Calculated properties

monoclinic ordered PtGe0.5Si0.5 (P21/m) by PBE → shortest nearest-neighbor distance 2.425 Å